Simulation summary

| crystal | space group | system | method | result |
|---|---|---|---|---|
| Ti3Al2 | R-3m | - | PBEsol+SOC | calculated band gap 0.00 eV |
| monoclinic Ba4RhAsCl2 | P2/m, no. 10 | - | DFT (r2SCAN) | energy of formation -1.63 eV/atom |
| MnP-type PdSi | Pnma, no. 62 | biaxially strained by -3.6% in the (100) plane | LAK | density of states within about 0.2 eV of the Fermi level 0.251 states/eV per atom |
| FrRuF6 | R-3 | - | r2SCAN+SOC | largest spin moment on one atom 2.178 μB; largest orbital moment on one atom, in size 0.030 μB |